First-principles data

K2CaZr(C2O4)4·8H2O [I-4] | r2SCAN+rVV10 and r2SCAN | conduction-band Fröhlich electron–phonon coupling constant: 11.8
CaC2O4 [No. 53] | r²SCAN | conduction-band Fröhlich electron–phonon coupling constant: 9.29